Simulation summary

Ba2SrIn (P4mm, no. 99) was studied in PET-OMAD-S (machine-learned potential), where its bulk modulus B equals 13 GPa.
Within HSE06, SrCaCdGa (F-43m) is found to have a bulk modulus B of 32 GPa.
CuNb2O6 (P-1) was studied in PBEsol (remark: not the ground state), where its bulk modulus B equals 106 GPa.
Within MACE-MPA-0 (machine-learned potential), NbNi3Si4 (R3, no. 146) is found to have a bulk modulus B of 165 GPa.
Within SevenNet-0 (machine-learned potential), LiZnBiF6 (P3, no. 143) is found to have a bulk modulus B of 29 GPa.
Within PBEsol, Hg3S2Se (C2/c, no. 15) is found to have a bulk modulus B of 21 GPa.
Within PBEsol, Ba2SrSc (F-43m) is found to have a bulk modulus B of 15 GPa.
ordered Ta0.75Nb0.25W (Pmm2, no. 25) was studied in PBEsol, where its bulk modulus B equals 253 GPa.
Zn3Al2S5Se (R3, no. 146) was studied in PBEsol, where its bulk modulus B equals 52 GPa.
TaWMo2N4 (Amm2) was studied in PET-OMat-S (machine-learned potential), where its bulk modulus B equals 359 GPa.
Within HSE06, Zr2Pt (Immm, no. 71) is found to have a bulk modulus B of 147 GPa.
LiThNTe (R-3m, no. 166) was studied in PBEsol, where its bulk modulus B equals 72 GPa.
MgSc3O (Pmmm, no. 47) was studied in SevenNet-l3i5 (machine-learned potential) (remark: doubtful: it relaxed to a cell whose proportions differ from the given one's by over 8%), where its bulk modulus B equals 74 GPa.
Within r2SCAN, KICl (Cm) is found to have a bulk modulus B of 9 GPa.
LiInGe2O6 (R3, no. 146) was studied in SevenNet-0 (machine-learned potential), where its bulk modulus B equals 142 GPa.
Within PBEsol, ordered Mo1.5W0.5O3 (R3, no. 146) is found to have a bulk modulus B of 301 GPa.